First-principles data

Q: What does r2SCAN+rVV10//rev-vdW-DF2 give for dissociation of adsorbed C2H2 into 2 adsorbed CH on Rh(111) at a Zn precoverage of 15.9 nm⁻² (supercell area of 1.01 nm²) (remark: not checked against measurements; the slab's lower magnetic state isn't used)?
A: The energy of reaction with all species adsorbed separately is 2.05 eV.

Task: estimate the PBE0-D3(BJ) on r2SCAN+rVV10 geometries result for the reaction Si-O + HF → Si-F + H-O of one molecule with one Si-O bond in borophosphosilicate glass (BPSG) with 3 B and 2 P atoms per 14 Si atoms (Si28B6P4O75 cell) (for cleavage of one 1.63 Å bond selected for a low transition-state energy, where the attacked Si has 4 O neighbors and the departing O has 2 Si neighbors, with an Si–O–Si angle of 126°) (remark: the same calculation in r2SCAN+rVV10 missed its lab check on reaction energies; the glass is a bond-switching model).
Answer: E(product) − E(empty glass) − E(free molecule) -0.25 eV

Task: estimate the rev-vdW-DF2 result for the reaction CH2CH* + O* → C2H2* + OH* on Ir(211) (remark: not checked against measurements).
Answer: energy of reaction with all species adsorbed separately -0.14 eV

Q: What does optB88-vdW//rev-vdW-DF2 give for the reaction SiCl2SiCl3* → SiCl3* + SiCl2* on Si-terminated Mo3Si(110) (remark: not checked against measurements)?
A: The energy of reaction with all species adsorbed separately is -0.53 eV.

Task: estimate the rev-vdW-DF2 result for the reaction Ir(CH2CHCH2)2(a) → Ir(CH2CHCH2)(CH2CCH2)(a) + H(a) on IrSi(011), Si termination, b < a < c axis convention (remark: this method puts whole depositions too far uphill).
Answer: energy of reaction with all species adsorbed separately -0.31 eV

Q: What does HSE06-D3(BJ)//r2SCAN+rVV10 give for the reaction H* + H* → H2(g) (recombinative desorption) at the two atoms of the upper terrace's last dimer (Si-H and Si-H) on stepped Si(001)-(2×1) (rebonded SB steps, otherwise clean) (4.73 nm² supercell) (remark: not checked against measurements; the steps were kept buckled, though a level form with spins is lower in some methods)?
A: The ΔE_rxn (adsorbed products, before desorption) is 1.92 eV.

Q: What does rev-vdW-DF2//r2SCAN+rVV10 give for the reaction [C6H6N]* + MoOCl4 → Cl* + [C6H6N]MoOCl3 at a full inhibitor layer of aniline (bound by aniline → C6H6N* + ½ H2; 4.5 per nm²) on bare TiN(100) slab (surface cell area 1.78 nm²) (remark: not checked against measurements; other bonds change too)?
A: The energy of the adsorbed products relative to the separated reactants is -0.54 eV and the reaction energy between isolated reactants and isolated products is -0.01 eV.

Task: estimate the HSE06-D3(BJ)//r2SCAN+rVV10 result for the ligand transfer F* + BCl3 → Cl* + BFCl2, which hands Cl to a top Hf atom (originally bonded to 5 F and 3 O; already with 1 Cl in place of as many F) on fluorinated (-111)-oriented slab of monoclinic HfO2 with 18.3 × 10¹⁴ fluorine atoms per cm² (1.31 nm² supercell) (remark: not checked against measurements; a surface atom is also pulled from its site; the starting surface has a lower form; the surface is metastable, as it has a lower form).
Answer: ΔE (separated reactants → separated products) 0.04 eV, reaction energy to the adsorbed products, referenced to the separated reactants, excluding desorption -0.57 eV and product desorption energy 0.61 eV

Q: What does r2SCAN+rVV10//rev-vdW-DF2 give for the reaction Ru(C6H6)(chd)* → Ru(chd)* + C6H6* on Ru/Si-terminated CsCl-type RuSi(110) (chd: 1,3-cyclohexadiene) (remark: this method puts whole depositions too far uphill)?
A: The energy of reaction with all species adsorbed separately is -1.55 eV.

Task: estimate the optB88-vdW//rev-vdW-DF2 result for the bond scission of adsorbed Al(CH3)Cl2 that gives Al(CH3)Cl* and Cl* on molybdenum (321) (remark: this method puts whole depositions too far uphill).
Answer: energy of reaction with all species adsorbed separately -0.53 eV

Q: What does ωB97M-V//r2SCAN+rVV10 give for the reaction O-H* + Hf(OtBu)4 → O-Hf(OtBu)3* + tBuOH (Hf(OtBu)4 = tetrakis(tert-butoxo)hafnium) on model native oxide of W: a-WO3, 4.1 OH nm⁻² (surface cell area 1.46 nm²) (remark: not checked against measurements; one patch of a glass that a learned potential made)?
A: The energy of the adsorbed products relative to the separated reactants is -2.18 eV, the reaction energy between isolated reactants and isolated products is -0.92 eV and the desorption energy of the gaseous by-product is 1.26 eV.

Q: What does HSE06-D3(BJ)//r2SCAN+rVV10 give for the etch step HF(g) → F (on 1 Al) + H (on 1 O) (HF splitting its H-F bond, starting over Al and O) on bare α-Al2O3(0001) (1.37 nm² cell) (remark: not checked against measurements)?
A: The ΔE from the separated reactants to the product is -2.35 eV.

Q: What does r2SCAN+rVV10 give for the reaction Si-O + H2 → Si-H + H-O of one molecule with one Si-O bond in porous organosilica glass (SiCOH) with Me/Si = 2/3 (simulation cell: Si27C18O45H54) (attack on Si bonded to 3 O and 1 C, cleaving one typical 1.63 Å bond to O that bridges 2 Si at 133°) (remark: this method missed its lab check on reaction energies; the glass is a bond-switching model)?
A: The E(product) − E(empty glass) − E(free molecule) is 1.27 eV.

Task: estimate the rev-vdW-DF2//r2SCAN+rVV10 result for the etch step *AsH2 + *AsH → *As + AsH3(g) (AsH3 forming from AsH2 and a neighbouring AsH; once the site has reacted with 3 HF) on bare In0.5Ga0.5As(110) (1.46 nm² cell) (remark: not checked against measurements; other bonds change too; the alloy is an ordered stand-in; the initial surface may have a lower form).
Answer: reaction energy with products at infinite separation, best site found 0.95 eV

Task: estimate the optB88-vdW//r2SCAN+rVV10 result for the reaction F* + RuO4 → RuO4F* (bound by one of its O in the place of that F) on amorphous Si3N4 with 4.3 F and 4.3 NH per nm² (1.16 nm² cell) (remark: not checked against measurements; its edge-sharing tetrahedra may be unusually reactive; one patch of a glass that a learned potential made; the slab has a lower form).
Answer: energy of the adsorbed products relative to the separated reactants 0.73 eV

Task: estimate the r2SCAN+rVV10//rev-vdW-DF2 result for CH3N_ads → CH2N_ads + H_ads on silicon-terminated Mo5Si3(110) (remark: not checked against measurements).
Answer: energy of reaction with all species adsorbed separately 0.29 eV

Task: estimate the PBE0-D3(BJ) on r2SCAN+rVV10 geometries result for the reaction Si-O + NH3 → Si-NH2 + H-O of one molecule with one Si-O bond in x = 1.75 composition of a-SiOₓ modeled by Si40O70 (for one representative 1.61 Å Si–O bond, attacked Si coordinated by 4 O, leaving O by 2 Si, Si–O–Si angle 142°) (remark: the same calculation in r2SCAN+rVV10 missed its lab check on reaction energies; the glass is a bond-switching model).
Answer: E(product) − E(empty glass) − E(free molecule) 1.08 eV

Q: What does RPBE//rev-vdW-DF2 give for C2H5(ads) → CH3CH(ads) + H(ads) on NiSi(010) (Ni/Si termination, b < a < c) (remark: not checked against measurements)?
A: The energy of reaction with all species adsorbed separately is 0.07 eV.

Q: What does rev-vdW-DF2 give for Al(CH3)* + H* → Al* + CH4* on the Ru(10-15) surface (remark: this method puts whole depositions too far uphill)?
A: The energy of reaction with all species adsorbed separately is 0.15 eV.

Task: estimate the r2SCAN+rVV10 result for the reaction O-H* + Mo(NMe2)4 → O-Mo(NMe2)3* + HNMe2 (with further changes of bonds; Mo(NMe2)4 = tetrakis(dimethylamido)molybdenum) on amorphous Ta2O5 with 4.7 OH per 100 Å² of surface (surface cell area 1.27 nm²) (remark: not checked against measurements; one patch of a glass that a learned potential made; other bonds change too; the slab has a lower form).
Answer: reaction energy between isolated reactants and isolated products -2.60 eV

Q: What does optB88-vdW//r2SCAN+rVV10 give for the reaction [C2H5O]* + Hf(MeCp)2Me(OMe) → Me* + [C2H5O]Hf(MeCp)2(OMe) (Hf(MeCp)2Me(OMe) = methoxo(methyl)bis(methylcyclopentadienyl)hafnium) at a full inhibitor layer of ethanol (bound by EtOH → C2H5O* + ½ H2; 4.7 per nm²), less one molecule per cell, on Cu (111), bare (surface cell area 1.48 nm²) (remark: not checked against measurements)?
A: The energy of the adsorbed products relative to the separated reactants is -1.51 eV and the reaction energy between isolated reactants and isolated products is -0.51 eV.

Q: What does r2SCAN+rVV10//rev-vdW-DF2 give for TaHCl4_ads → TaCl4_ads + H_ads on aluminum-terminated Al3Ta(110) (remark: this method puts whole depositions too far uphill; the program warned about an electronic state)?
A: The energy of reaction with all species adsorbed separately is -0.15 eV.

Q: What does r2SCAN+rVV10 give for the reaction Hf-O + HF → Hf-F + H-O of one molecule with one Hf-O bond in amorphous HfAl2O5 (mean over 3 typical bonds) (remark: this method missed its lab check on reaction energies; a learned potential made the glass; the search is unsure in glasses with a metal; many such bonds gave no path)?
A: The E(product) − E(empty glass) − E(free molecule) is -0.38 eV.

Q: What does r2SCAN+rVV10 give for the reaction Si-H + HF → Si-F + H2 of one molecule with one Si-H bond in a-SiCN:H with 39 at.% H (modeled as Si36N22C28H54) (at one 1.5 Å bond picked for a low product, with the attacked Si bonded to 1 H, 2 N and 1 C, and the leaving H to 1 Si) (remark: this method missed its lab check on reaction energies; the glass is a bond-switching model)?
A: The reaction energy ΔE (from the isolated molecule and bare glass, byproduct released as gas, negative if favorable) is -1.64 eV.

Task: estimate the rev-vdW-DF2//r2SCAN+rVV10 result for the reaction [C4H9S]* + Hf(NMe2)4 → NMe2* + [C4H9S]Hf(NMe2)3 (Hf(NMe2)4 = tetrakis(dimethylamido)hafnium) at a full inhibitor layer of butanethiol (bound by BuSH → C4H9S* + H*; 0.7 per nm²) on dried amorphous SiO2, with strained, exposed Si and 1.4 free OH per nm² (1.45 nm² cell) (remark: not checked against measurements; one patch of a glass that a learned potential made; the slab has a lower form).
Answer: energy of the adsorbed products relative to the separated reactants -0.86 eV

Q: What does optB88-vdW//rev-vdW-DF2 give for the bond-breaking step that turns adsorbed CH3NCH into adsorbed CH3NC plus hydrogen adatom on Al/Rh-terminated RhAl(110) (remark: not checked against measurements)?
A: The energy of reaction with all species adsorbed separately is 0.05 eV.

Q: What does optB88-vdW//rev-vdW-DF2 give for the reaction Al(CH3CH(CH2)CH3)(CH2CHCH2)* → Al(CH2CHCH2)* + CH3CH(CH2)CH3* on Al/Ir-terminated IrAl(110) (remark: this method puts whole depositions too far uphill)?
A: The energy of reaction with all species adsorbed separately is 0.42 eV.

Task: estimate the optB88-vdW//rev-vdW-DF2 result for splitting of chemisorbed SiCl2CH3 into adsorbed SiClCH3 and a chlorine adatom on Si-terminated CoSi2(111) (remark: not checked against measurements).
Answer: energy of reaction with all species adsorbed separately 0.09 eV

Q: What does r2SCAN+rVV10//rev-vdW-DF2 give for the reaction AlH(CH3)2Cl* + TiCl3* → Al(CH3)2Cl* + TiHCl3* on Al-terminated γ-TiAl(110) (remark: this method puts whole depositions too far uphill; a bond is so stretched that an adsorbate may be little more than its pieces; the energy of spin polarization is rev-vdW-DF2's; the slab's lower magnetic state isn't used)?
A: The energy of reaction with all species adsorbed separately is -0.46 eV.

Q: What does HSE06-D3(BJ)//r2SCAN+rVV10 with a ωB97M-V cluster correction give for the reaction Cl* + H* → HCl(g) (recombinative desorption) at the two atoms of one dimer (Ge-Cl and Ge-H) on otherwise H-covered Si(001)-2×1, with its top three layers of Ge (2.36 nm² supercell) (remark: not checked against measurements)?
A: The reaction energy to the separated products is 2.14 eV, the ΔE_rxn (adsorbed products, before desorption) is 1.81 eV and the desorption energy of the gaseous product is 0.33 eV.

Q: What does HSE06-D3(BJ)//r2SCAN+rVV10 give for the reaction NH2* + H* → NH3(g) (recombinative desorption) at two neighbouring top atoms (Ga-NH2 and Ga-H) on otherwise H-covered GaN(0001), strained by −1.5% in its plane (H on three top atoms in four, 1.02 nm² cell) (remark: not checked against measurements; the surface rearranged as it relaxed)?
A: The reaction energy to the separated products is 3.03 eV, the ΔE_rxn (adsorbed products, before desorption) is 1.28 eV and the desorption energy of the gaseous product is 1.74 eV.

Q: What does PBE0-D3(BJ) on r2SCAN+rVV10 geometries give for the reaction Si-Si + HF → Si-F + H-Si of one molecule with one Si-Si bond in x = 1.5 composition of a-SiOₓ modeled by Si44O66 (one typical bond, r = 2.33 Å, attacked Si with CN_O = 1 and CN_Si = 3, leaving Si with CN_O = 3 and CN_Si = 1, leaving-atom angles to the bond 105°/110°/115°) (remark: the same calculation in r2SCAN+rVV10 missed its lab check on reaction energies; the glass is a bond-switching model)?
A: The E(product) − E(empty glass) − E(free molecule) is -0.55 eV.